Computed values

formula; case; method; electron effective mass [m₀]
3R-MoSe₂; 2D sheet, 2-layer; PBE+D3(BJ); 0.69